Simulation summary

Calculations on HgAl4Sb4Te (R3m) with HSE06 (remark: doubtful: it includes the strain energy of another functional's geometry) yield an E_f of -0.28 eV/atom.
With PBEsol, we obtain for Mo4Cr3WMn4Mg4 (P-43m) (remark: doubtful) a magnetic moment per atom of 0.73 Bohr magnetons per atom.
With r2SCAN, we obtain for ZrCo3Al2 (P4/mmm) a lowest zone-center optical phonon frequency (negative if imaginary) of 123.4 cm^-1.
With r2SCAN+D3(BJ), we obtain for TiCu5 (F-43m) an E_f of -0.02 eV/atom.
Calculations on MgLaYAl (F-43m) with r2SCAN yield a cell length a of 7.567 Å, a ρ_calc of 4.278 g/cm^3 and an average nearest-neighbor distance of 3.277 Å.
Calculations on MoNi7 (P-6m2) ((0001) in-plane biaxial strain of -1%) with EAM (force field) yield an elastic strain energy of 2.850 meV/atom and a ⟨σ∥⟩ (tension positive) of -4.074 GPa.
Calculations on delafossite AgInO2 (R-3m) (-3% biaxial strain in the (11-20) plane, other dimensions held) with HSE06 (remark: doubtful) yield a hole conductivity effective mass (directional harmonic mean) of 0.740 m_0.
With PET-OMAD-S (machine-learned potential), we obtain for Ga3AlBAs5 (R3m) a Hill-averaged shear modulus GH of 40.92 GPa, a polycrystalline Young's modulus (Hill) of 103.6 GPa, a c11 of 130.6 GPa, a c12 of 47.31 GPa, a c13 of 37.63 GPa and a c33 of 157.2 GPa.
With r2SCAN, we obtain for SrLi2Pd (Cmcm) a cell length a of 4.255 Å, a b of 10.97 Å, a lattice parameter c of 8.085 Å, a ρ_calc of 3.659 g/cm^3 and an average nearest-neighbor distance of 2.787 Å.
With PBEsol, we obtain for Zr2ScN (P63/mmc) a cell length a of 3.244 Å, a lattice parameter c of 15.68 Å, a ρ_calc of 5.610 g/cm^3 and an average nearest-neighbor distance of 2.506 Å.
With PBEsol, we obtain for Sr2ErPt4Ga3 (P-4m2) a ρ_calc of 10.75 g/cm^3, an average nearest-neighbor distance of 2.722 Å, a cell length a of 4.291 Å, a lattice parameter c of 11.18 Å and an average distance from the Er site to its 8 nearest neighbors of 2.890 Å.
Calculations on C15H7Cl2N4O2 (P21/c) (at 2 GPa) with HSE06+D3(BJ) (remark: doubtful: the cell isn't fully relaxed) yield a calculated band-gap energy of 0.74 eV.